{"compound": "Si28B6P4O75 glass (a borophosphosilicate with Si, B and P in the atomic proportions 14:3:2)", "system": "reaction B-O + H2 → B-H + H-O of one molecule with one B-O bond, at one 1.35 Å bond picked for a low transition state, with the attacked B bonded to 3 O, and the leaving O to 1 B and 1 Si at an angle of 134° to the bond, in the product", "method": "r²SCAN+rVV10", "remark": "the glass is a bond-switching model; the attacked bond doesn't fully break", "B···O separation of the attacked centre and the leaving atom [Å]": 1.56, "separation between the B under attack and the incoming molecule's attacking H [Å]": 1.22, "distance between the molecule's attacking and transferred hydrogen atoms [Å]": 2.20, "leaving O–transferred H separation [Å]": 1.09}